1. Nb3Te2 [No. 139], ε_biax = -1% in the (001) plane: r2SCAN+D3(BJ) density of states within about 0.2 eV of the Fermi level 0.441 states/eV per atom, energy relative to the unstrained cell 3.662 meV/atom, mean in-plane stress, positive in tension -2.748 GPa
2. Au2InZn3 [P-4m2], on the lattice of Au2InAl3: DFT (r2SCAN) resistivity times mean free path, ρλ (along c) 9.472 10⁻¹⁶ Ω m²
3. VTaMoRu [P4mm]: DFT (LDA) (remark: doubtful: it includes the strain energy of another functional's geometry) formation energy -0.25 eV/atom
4. Zr2HfS3Se3 [No. 156]: rVV10 elastic constant C33 42.94 GPa, elastic constant C44 10.29 GPa, Poisson's ratio (Hill average) 0.241, hole mass (harmonic mean over directions) 0.322 m_e
5. ZrPt2S2Se4 [C2/m]: hybrid DFT (HSE06) electron effective mass 0.78 m_e
6. Mo3S5Se [No. 146], fixed Zr3S5Se cell: rVV10 calculated smallest direct gap 0.479 eV
7. W4NbSc [No. 216]: DFT (r2SCAN) volume 17.8 Å³/atom
8. Ag2CaTe2 [No. 164]: hybrid DFT (HSE06) electron effective mass 0.14 m_e